Formula; Space group; Case; Theory; avg. 1NN radial relaxation around the defect (+ outward, − inward) [angstrom]; Maximum displacement of a host atom from its unrelaxed position [angstrom]
Te; C2; neutral v_Te defect (site 2 of 2), biaxial ε∥ = -2% on (11-20), 24 atoms/cell; PBE+D3(BJ); -0.118; 0.241
CsKH₂F₄; I422; neutral Cs_K defect, biaxial ε∥ = +1.6% on (001), 32 atoms/cell; DFT (PBEsol); 0.173; 0.200
NiPS₃; C2/m; neutral P_Ni defect, 30-atom simulation cell; PBE+D3(BJ); 0.061; 0.086
GeSb₂S₂Te₂; R3m; neutral v_Te defect (3-fold site), 28-atom simulation cell; rVV10; -0.178; 0.385